- N on Si's site with added H near the interface of SiO2 on Si(001) (model 3), 0.8 Å into the amorphous SiO2 from interface 1: hybrid DFT (HSE06) (remark: one site in one model; includes a wider rearrangement of the stack; its rebonding leaves an atom further out short of a bond; not checked against measurements) BE w.r.t. interstitial H at 8.3 Å into Si (BE > 0 if bound, EF = E_VBM of Si) 1.40 eV, BE vs. interstitial H at depth 8.3 Å in Si (EF at Si midgap, positive = bound) 2.36 eV, binding energy Eb vs. H_i located 8.3 Å into the Si (EF at the Si CBM, positive = bound) 1.96 eV